{"compound": "Cu2Ni7O12", "space_group": "C2/m", "method": "r2SCAN+U", "G [GPa]": 77, "Young's modulus E [GPa]": 199}
{"compound": "orthorhombic ZrO2 (zirconium(IV) oxide)", "space_group": "Pca2_1, no. 29", "method": "DFT (PBEsol)", "magnetic moment [μB/atom]": 0.0}
{"compound": "rhombohedral Sc2Mg3Co3", "space_group": "R-3m, no. 166", "method": "DFT (r2SCAN)", "volume per atom [Å3/atom]": 18}
{"compound": "tetragonal Fe7Ge(114) slab", "space_group": "I4/mmm, no. 139", "method": "DFT (r2SCAN)", "specific surface energy [J/m^2]": 2.1}
{"compound": "Nb2SeO6", "space_group": "C2/c", "method": "r2SCAN+rVV10", "magnetic moment [μB/atom]": 0.0}
{"compound": "hexagonal Y7NiB13", "space_group": "P-6, no. 174", "method": "DFT (r2SCAN)", "G [GPa]": 113, "Young's modulus E [GPa]": 272}
{"compound": "tetragonal ZnBe2Te3", "space_group": "I-4m2, no. 119", "method": "r2SCAN+rVV10", "calculated minimum vertical gap between the valence and conduction bands [eV]": 1.81}
{"compound": "rhombohedral CaC2 (calcium dicarbide)", "space_group": "R-3m, no. 166", "system": "(0001) facet", "method": "DFT (r2SCAN)", "specific surface energy [J/m^2]": 0.4}
{"compound": "cubic ScNbTcIn", "space_group": "F-43m, no. 216", "method": "DFT (r2SCAN)", "ΔHf [eV atom⁻¹]": -0.2}
{"compound": "La3RuPb", "space_group": "Pnma", "method": "DFT (r2SCAN)", "ΔHf [eV atom⁻¹]": -0.6}
{"compound": "tetragonal Mn2IrPd", "space_group": "P4/mmm, no. 123", "method": "DFT (r2SCAN)", "crystallographic density Dx [g/cm3]": 11.97, "E_hull (compound itself excluded from the hull) [meV per atom]": 177, "cohesive energy of the solid [eV atom⁻¹]": 4.75, "DOS at the Fermi level [per eV per atom]": 0.48}
{"compound": "monoclinic AgAl3O5", "space_group": "C2/m, no. 12", "method": "DFT (r2SCAN)", "magnetic moment [μB/atom]": 0.0}
{"compound": "YCo2ScO6", "space_group": "P31m", "method": "DFT (r2SCAN)", "crystallographic density Dx [g/cm3]": 5.10, "E_hull (compound itself excluded from the hull) [meV per atom]": 128, "cohesive energy of the solid [eV atom⁻¹]": 5.94}
{"compound": "PNF2", "space_group": "Cmc21", "method": "hybrid DFT (HSE06)", "calculated minimum vertical gap between the valence and conduction bands [eV]": 7.66}
{"compound": "trigonal CrAgAl2", "space_group": "P-3m1, no. 164", "method": "DFT (r2SCAN)", "ΔHf [eV atom⁻¹]": 0.0}
{"compound": "Y7Si3", "space_group": "P63mc", "method": "DFT (r2SCAN)", "remark": "the magnetic order is undecided", "magnetic moment [μB/atom]": 0.2}
{"compound": "monoclinic MnFeSi5", "space_group": "P2_1/m, no. 11", "method": "DFT (r2SCAN)", "crystallographic density Dx [g/cm3]": 4.55, "E_hull (compound itself excluded from the hull) [meV per atom]": 72, "cohesive energy of the solid [eV atom⁻¹]": 4.61, "DOS at the Fermi level [per eV per atom]": 0.30}
{"compound": "orthorhombic Fe2OsAl", "space_group": "Pmmm, no. 47", "method": "DFT (r2SCAN)", "crystallographic density Dx [g/cm3]": 10.58, "cohesive energy of the solid [eV atom⁻¹]": 5.44, "DOS at the Fermi level [per eV per atom]": 0.466}
{"compound": "monoclinic Ti2RuO", "space_group": "C2/m, no. 12", "method": "DFT (r2SCAN)", "crystallographic density Dx [g/cm3]": 6.98, "E_hull (compound itself excluded from the hull) [meV per atom]": 76, "cohesive energy of the solid [eV atom⁻¹]": 6.37, "DOS at the Fermi level [per eV per atom]": 0.26}
{"compound": "FeCN3H6S2", "space_group": "P21/c", "method": "derived from the RPA on the spins' coupling (on r2SCAN+U's orbitals)", "EFM − E_AFM for the lowest antiparallel configuration (RPA) [meV per magnetic atom]": 575}
{"compound": "Li2HgTe2", "space_group": "I-42d", "method": "r2SCAN+rVV10", "ΔHf [eV atom⁻¹]": -0.7}
{"compound": "orthorhombic La2Co4Cu5Ag", "space_group": "Pmmm, no. 47", "system": "double counting: fixed, bands: r2scan, kelvin: 600", "method": "r2SCAN+DMFT at 600 K with a fixed double counting", "proportion of states on the magnetic ions at the poorer edge of the DMFT band gap, defined as 0 if the gap is absent or set by a broad band [%]": 0.00}
{"compound": "3R-moly disulfide", "space_group": "R3m, no. 160", "method": "evGW0 from r2SCAN", "evGW0 direct band gap [eV]": 2.16}
{"compound": "triclinic P2Se5 (diphosphorus pentaselenide)", "space_group": "P-1, no. 2", "system": "no spin", "method": "DFT (r2SCAN)", "ΔHf [eV atom⁻¹]": 0.0}